r2SCAN+rVV10 run on a W vacancy near the interface of amorphous HfO2 on monolayer WSe2, 3.2 Å into the monolayer WSe2 from interface 1, at a site bonded to 6 Se (remark: one site in one model; a metastable level in HSE06; the carrier is trapped on other atoms nearby; the defect moves or rebonds away from this site; the same calculation in HSE06 missed its lab check) finished: transition level above valence band of monolayer WSe2 (+1/0) = 0.42 eV, transition level above valence band of monolayer WSe2 (0/-1) = 0.26 eV